First-principles data

In2Si2O7 (indium disilicate) (C2/m, monoclinic) by SCAN → calculated band gap 3.51 eV
TiTaNbRu3 (P3m1, trigonal) by r²SCAN+SOC → density of states within about 0.2 eV of the Fermi level 1.147 states/eV per atom
YScCuAg (F-43m, cubic) by DFT-HSE06 (remark: doubtful: it includes the strain energy of another functional's geometry) → energy of formation -0.25 eV per atom
PdAuAgIn (I-4m2), -2.4% biaxial strain in the (100) plane by DFT-PBEsol → density of states within about 0.2 eV of the Fermi level 0.371 states/eV per atom, mean Fermi velocity 9.395 10⁵ m/s, energy relative to the unstrained cell 6.565 meV/atom, mean in-plane stress, positive in tension -3.188 GPa